Computed values

Formula; System; Functional; Remark; Result
amorphous HfO2 surface bearing 6.7 OH groups per nm²; "reaction O-H* + HfCp2Me2 → O-Hf(C5H5)2Me* + CH4 (HfCp2Me2 = bis(cyclopentadienyl)dimethylhafnium) at a full inhibitor layer of trimethoxy(propyl)silane (bound by Si(nPr)(OMe)3 + H* → SiC5H13O2* + CH4O; 2.5 per nm²), less one molecule per cell,, 1.19 nm² cell"; HSE06-D3(BJ)//r2SCAN+rVV10; "not checked against measurements; one patch of a glass that a learned potential made"; "transition-state energy relative to the separated reactants 0.38 eV; energy barrier with respect to the adsorbed state 1.53 eV; transition-state energy difference between the inhibited and uninhibited surfaces (inhibited − uninhibited, each at its best site) 0.86 eV; adsorbed-product state energy with respect to the isolated reactants -1.60 eV; reaction energy including product desorption, relative to the separated reactants -1.72 eV"
the gas-phase dissociative ionization e⁻ + AlMe(OH) → Al(OH) + CH3⁺ + 2 e⁻; -; r2SCAN-D4//ωB97X-D3(BJ); not checked against measurements; 0 K thermochemical limit for the reaction 11.68 eV
AlI3 on Al-terminated Al3Ta(110); -; RPBE//rev-vdW-DF2; the same calculation in rev-vdW-DF2 missed its lab check; "energy of adsorption (negative = exothermic) -1.57 eV; energy of formation from Al(s), HI(g) and H2(g) -4.25 eV"
EtSH adsorbed on bare Pt(111); coverage 0.94 per nm², intact; rev-vdW-DF2; -; length of the shortest adsorbate-to-surface S-Pt bond 2.30 Å
the Al adatom on Al/Cu-terminated D513 Cu2Al3(11-20); ideal cut; RPBE; "the same calculation in r2SCAN missed its lab check on pure metals' adatoms; this ideal face wouldn't be stable in equilibrium"; "Em∥, migration barrier in the [001] direction 0.45 eV; migration barrier across [001] 1.18 eV"
isolated system of one neutral beryllium atom and one neutral tungsten atom; lowest electronic state found; scalar-relativistic r2SCAN; -; "energy of the HOMO with the atoms 0.45 Å apart -5.31 eV; energy of the HOMO with the atoms 0.5 Å apart -4.82 eV; energy of the HOMO with the atoms 0.6 Å apart -4.20 eV; energy of the HOMO with the atoms 0.7 Å apart -3.92 eV; energy of the HOMO with the atoms 0.8 Å apart -3.84 eV; energy of the HOMO with the atoms 0.9 Å apart -3.87 eV"
gaseous Ir(C5Me5)(C2H4)2; name: bis(ethylene)(pentamethylcyclopentadienyl)iridium; B2GP-PLYP-D3(BJ)//ωB97X-D3(BJ); "not checked against measurements; more diffuse functions might bind the anion more; the ion is at best metastable; a dipole-bound anion wouldn't show in this basis"; EA_ad -0.70 eV
α-PbO2-type TiO2 with 5 Sn for Ti in 8 formula units; one quasi-random cell, stress-free, space group P1; r2SCAN+rVV10; "not checked against measurements; the α-PbO2-type cell's phonons weren't tested"; "average length of the bonds to tin 2.052 Å; effective co-ordination number of tin 5.9; average length of the bonds to titanium 1.954 Å; effective co-ordination number of titanium 5.5"